DFT results

Y6GaTe3Se2 [C2/m] by r2SCAN+rVV10 → density ρ 5.91 g/cm^3, E$_{compound}$ − E$_{competing}$ phases -2 meV/atom, cohesive energy 5.16 eV atom⁻¹, total DOS at the Fermi energy 0.39 per eV per atom